At the r2SCAN+rVV10 level, Rb2MnCrS4 [Fddd] shows a largest spin moment within a sphere of 3.91 μB.
According to DFT-r2SCAN, Ti6GeSb2 [P-62m] has a states at the Fermi level per eV per atom of its element (Ti 3d) of 0.51, a states at the Fermi level per eV per atom of its element (Ge 4s) of 0.003, a states at the Fermi level per eV per atom of its element (Ge 4p) of 0.036, a states at the Fermi level per eV per atom of its element (Sb 5s) of 0.002 and a states at the Fermi level per eV per atom of its element (Sb 5p) of 0.036.
According to DFT-r2SCAN, Sc10Si3As3 [P-62m] has a plasma frequency of 2.29 eV, a rms Fermi velocity of 2.49 ×10⁵ m/s, a resistivity times mean free path of 24.5 ×10⁻¹⁶ Ω m², a lowest plasma frequency of 2.19 eV, a highest plasma frequency of 2.48 eV and a resistivity times mean free path along best axis of 21.8 ×10⁻¹⁶ Ω m².
At the r2SCAN+rVV10 level, Rb3SbS4 [Pnma] shows a mean Bader basin volume (Rb) of 28.9 Å³, a mean Bader basin volume (Sb) of 18.8 Å³ and a mean Bader basin volume (S) of 37.6 Å³.
According to DFT-HSE06, InAlSe3 [P6_1] has a theoretical band gap of 2.63 eV.
According to DFT-r2SCAN, Ni12PtGa3 [P4/mmm] has a site moments (Pt) of 0.40 μB.
According to r2SCAN+rVV10, SrLa2Bi9 [P4/mmm] has a mean Bader basin volume (Sr) of 19.7 Å³, a mean Bader basin volume (La) of 24.0 Å³ and a mean Bader basin volume (Bi) of 33.9 Å³.
At the DFT-r2SCAN level, Sc2ZrNi4Ge2Si2 [Immm] shows a mean Bader charge (Sc) of 1.57 e, a mean Bader charge (Zr) of 1.56 e, a mean Bader charge (Ni) of -0.53 e, a mean Bader charge (Ge) of -1.11 e and a mean Bader charge (Si) of -0.19 e.